First-principles data

[r2SCAN + SOC] β-AgVO3 (Cm, no. 8) (remark: The holes are so heavy that they may hop rather than move in bands, which the calculation assumes): intrinsic thermopower along the second most conductive direction at 900 K = -64 μV/K
[HSE06 + SOC] Cd4OS3 (Pmn21, no. 31): thermoelectric power of the undoped crystal parallel to the a axis at 900 K = -712 μV/K, intrinsic Sbb(900 K) = -826 μV/K, thermoelectric power of the undoped crystal parallel to the c axis at 900 K = -849 μV/K
[r2SCAN + SOC] RbAuBr4 (P21/c) (remark: The undoped crystal's own electrons and holes change the coefficient by 10 μV/K or more up to 10¹⁸ per cm³ at 900 K, and the second set's often at heavier doping and lower temperature too. Those values hang on the gap, and on giving electrons and holes the same relaxation time. r2SCAN usually makes a gap too narrow. HSE06 gives these bands a gap of 2.38 eV; The holes are so heavy that they may hop rather than move in bands, which the calculation assumes): intrinsic thermopower along the second most conductive direction at 900 K = -7 μV/K
[HSE06 + SOC] Ba3Si2P4 (C2/c, no. 15): thermopower S at 600 K (undoped, direction of third-highest electrical conductivity) = -29 μV/K
[r2SCAN + SOC] PdSnS3 (C2/m, no. 12) (remark: The undoped crystal's own electrons and holes change the coefficient by 10 μV/K or more up to 10¹⁸ per cm³ at 900 K, and the second set's often at heavier doping and lower temperature too. Those values hang on the gap, and on giving electrons and holes the same relaxation time. r2SCAN usually makes a gap too narrow. HSE06 gives these bands a gap of 1.97 eV): thermopower S at 600 K (undoped, direction of third-highest electrical conductivity) = 68 μV/K, thermopower S at 900 K (undoped, direction of third-highest electrical conductivity) = 110 μV/K
[HSE06 + SOC] SrSn4Te5 (Immm, no. 71): Seebeck coefficient S of the undoped material at 900 K = 16 μV/K
[HSE06] TlSmSe2 (R-3m, no. 166): thermoelectric power of the undoped crystal parallel to the a axis at 900 K = -5 μV/K
[HSE06 + SOC] MoO2Br2 (Cc, no. 9): thermopower S (undoped, best-conducting direction, 900 K) = -126 μV/K
[r2SCAN + SOC] La3CuSiS7 (P63, no. 173): Seebeck coefficient S of the undoped material at 900 K = -961 μV/K
[r2SCAN + SOC] BaYCuTeSe2 (Cmcm, no. 63) (remark: The undoped crystal's own electrons and holes change the coefficient by 10 μV/K or more up to 10¹⁸ per cm³ at 900 K, and the second set's often at heavier doping and lower temperature too. Those values hang on the gap, and on giving electrons and holes the same relaxation time. r2SCAN usually makes a gap too narrow. HSE06 gives these bands a gap of 1.32 eV): thermoelectric power of the undoped crystal parallel to the a axis at 600 K = -5 μV/K
[r2SCAN + SOC] Ba2AlTe4 (P21/m, no. 11) (remark: The undoped crystal's own electrons and holes change the coefficient by 10 μV/K or more up to 10²⁰ per cm³ at 300 K, up to 10²¹ at 600 K and up to 10²¹ at 900 K, and the second set's often at heavier doping and lower temperature too. Those values, of which some even have their sign reversed, hang on the overlap, and on giving electrons and holes the same relaxation time. r2SCAN can close a real gap. HSE06 gives these bands no gap): intrinsic thermopower along the second most conductive direction at 900 K = 17 μV/K, thermopower S at 600 K (undoped, direction of third-highest electrical conductivity) = 16 μV/K
[HSE06 + SOC] BaSrTe4 (P4/nbm, no. 125): thermoelectric power of the undoped crystal parallel to the a axis at 600 K = 2 μV/K
[HSE06 + SOC] Ba3Ta2S8 (P2/m): Seebeck coefficient S of the undoped material at 600 K = -382 μV/K
[HSE06 + SOC] YWC2 (Pnma, no. 62): thermoelectric power of the undoped crystal parallel to the a axis at room temperature = 3 μV/K, thermoelectric power of the undoped crystal parallel to the a axis at 600 K = 7 μV/K, thermoelectric power of the undoped crystal parallel to the a axis at 900 K = 10 μV/K
[r2SCAN + SOC] BaCaMgSb2 (Cmc21, no. 36) (remark: The undoped crystal's own electrons and holes change the coefficient by 10 μV/K or more up to 10¹⁸ per cm³ at 600 K and up to 10¹⁹ at 900 K, and the second set's often at heavier doping and lower temperature too. Those values hang on the gap, and on giving electrons and holes the same relaxation time. r2SCAN usually makes a gap too narrow. HSE06 gives these bands a gap of 0.63 eV): intrinsic Sbb(900 K) = -4 μV/K
[HSE06 + SOC] BaAsS2 (P21/c, no. 14): Seebeck coefficient S of the undoped material at 900 K = -336 μV/K
[HSE06 + SOC] Sr2ZnSbP (P21/m, no. 11): intrinsic thermopower along the second most conductive direction at 600 K = -194 μV/K, intrinsic thermopower along the second most conductive direction at 900 K = -61 μV/K, thermopower S at 900 K (undoped, direction of third-highest electrical conductivity) = 45 μV/K
[r2SCAN + SOC] Bi3AsS3 (P21/m, no. 11) (remark: The undoped crystal's own electrons and holes change the coefficient by 10 μV/K or more up to 10¹⁹ per cm³ at 300 K, up to 10²⁰ at 600 K and up to 10²⁰ at 900 K, and the second set's often at heavier doping and lower temperature too. Those values hang on the gap, and on giving electrons and holes the same relaxation time. r2SCAN usually makes a gap too narrow. HSE06 gives these bands a gap of 0.05 eV): Seebeck coefficient S of the undoped material at 900 K = 7 μV/K
[HSE06 + SOC] hexagonal ZnIn2S4 (P-3m1, no. 164): thermoelectric power of the undoped crystal parallel to the c axis at 600 K = -739 μV/K, thermoelectric power of the undoped crystal parallel to the c axis at 900 K = -458 μV/K
[HSE06 + SOC] Ba2SrBN3 (P4/mmm): Seebeck coefficient S of the undoped material at 900 K = -318 μV/K
[HSE06 + SOC] BiSbTe3 (P2/m, no. 10): Seebeck coefficient S of the undoped material at 900 K = 28 μV/K
[r2SCAN + SOC] As2Se3 (P-1, no. 2): Seebeck coefficient S of the undoped material at 600 K = -274 μV/K
[r2SCAN + SOC] Ca4Bi2O (I4/mmm, no. 139) (remark: The undoped crystal's own electrons and holes change the coefficient by 10 μV/K or more up to 10¹⁸ per cm³ at 900 K, and the second set's often at heavier doping and lower temperature too. Those values hang on the gap, and on giving electrons and holes the same relaxation time. r2SCAN usually makes a gap too narrow. HSE06 gives these bands a gap of 0.87 eV): Seebeck coefficient S of the undoped material at 600 K = -1 μV/K, Seebeck coefficient S of the undoped material at 900 K = 10 μV/K
[HSE06 + SOC] V2MoO8 (C2/m, no. 12): Seebeck coefficient S of the undoped material at 600 K = -566 μV/K, Seebeck coefficient S of the undoped material at 900 K = -371 μV/K
[r2SCAN + SOC] monoclinic SiAs (C2/m) (remark: The undoped crystal's own electrons and holes change the coefficient by 10 μV/K or more up to 10¹⁸ per cm³ at 900 K, and the second set's often at heavier doping and lower temperature too. Those values hang on the gap, and on giving electrons and holes the same relaxation time. r2SCAN usually makes a gap too narrow. HSE06 gives these bands a gap of 1.52 eV): thermopower S (undoped, best-conducting direction, 600 K) = 225 μV/K
[r2SCAN + SOC] Sr3Sc2Bi4 (C2/m, no. 12) (remark: The undoped crystal's own electrons and holes change the coefficient by 10 μV/K or more up to 10¹⁸ per cm³ at 300 K, up to 10²⁰ at 600 K and up to 10²⁰ at 900 K, and the second set's often at heavier doping and lower temperature too. Those values hang on the gap, and on giving electrons and holes the same relaxation time. r2SCAN usually makes a gap too narrow): thermopower S at room temperature (undoped, direction of third-highest electrical conductivity) = 6 μV/K, thermopower S at 600 K (undoped, direction of third-highest electrical conductivity) = -5 μV/K
[HSE06 + SOC] BiScS3 (P21/m): thermopower S (undoped, best-conducting direction, 600 K) = 180 μV/K, intrinsic thermopower along the second most conductive direction at 600 K = -378 μV/K, thermopower S at 600 K (undoped, direction of third-highest electrical conductivity) = 1167 μV/K
[r2SCAN + SOC] BiInO3 (Pcca, no. 54): Seebeck coefficient S of the undoped material at 900 K = -769 μV/K
[r2SCAN + SOC] ReP3 (Pnma, no. 62) (remark: The undoped crystal's own electrons and holes change the coefficient by 10 μV/K or more up to 10¹⁸ per cm³ at 300 K, up to 10²⁰ at 600 K and up to 10²⁰ at 900 K, and the second set's often at heavier doping and lower temperature too. Those values, of which some even have their sign reversed, hang on the gap, and on giving electrons and holes the same relaxation time. r2SCAN usually makes a gap too narrow. HSE06 gives these bands a gap of 0.39 eV): thermoelectric power of the undoped crystal parallel to the a axis at room temperature = 5 μV/K, thermoelectric power of the undoped crystal parallel to the a axis at 600 K = 8 μV/K, intrinsic Sbb(300 K) = -28 μV/K
[HSE06 + SOC] BeP2 (P41212, no. 92): thermoelectric power of the undoped crystal parallel to the a axis at 900 K = -117 μV/K
[HSE06 + SOC] orthorhombic Bi2Se3 (Pnma): thermoelectric power of the undoped crystal parallel to the c axis at 600 K = -256 μV/K, thermoelectric power of the undoped crystal parallel to the c axis at 900 K = -168 μV/K
[r2SCAN + SOC] In2Te2S (C2/m, no. 12): Seebeck coefficient S of the undoped material at 600 K = -549 μV/K